Calculations on vanadium on S's site in free-standing monolayer 2H-MoS2 with rev-vdW-DF2 yield a favored charge state with the Fermi energy at the gap centre of 0.00 e.

Calculations on Ti on W's site beside O on Se's site in free-standing monolayer 2H-WSe2 with HSE06 yield a favored charge state with the Fermi energy at the gap centre of -1 e, a maximum stable defect charge q_max of 0.00 e and a lowest thermodynamically stable charge state of -2 e.